Simulation summary

[PBEsol] La3As2S (Immm), (100) surface, 8.5 Å film: work function = 3.0 eV
[r2SCAN] Ni3Sb2As2(0 1 0) slab (P2_1/c), 15.9 Å film: work function = 4.8 eV
[MGGAC] ScCu4P2(11-20) slab (R-3m), 9.8 Å film: work function = 4.5 eV
[HSE06] Ta4Nb4Mo, (110) film, about 14 Å thick (on the ordered crystal's own axes), with V for the outermost Nb: work function = 4.6 eV